{"compound": "transition state of the gas-phase ligand exchange Ni(dmap)2 + Si2H6 → NiH(dmap) + CH3N(CH3)CH2CH(CH3)OSiH2SiH3", "system": "triplet path, step 2 of 2; dmap: 1-dimethylamino-2-propoxide", "method": "ωB97X-D3(BJ)", "Ni–O distance (bond broken in the reaction) [Å]": 2.06, "MBO of the Ni–O bond that breaks in the reaction": 0.59, "Si–H distance (bond broken in the reaction) [Å]": 1.63, "MBO of the Si–H bond that breaks in the reaction": 0.62, "separation of the nickel and hydrogen atoms between which the reaction forms a bond [Å]": 1.69, "Mayer bond order for the nickel–hydrogen bond established in the course of the reaction": 0.40}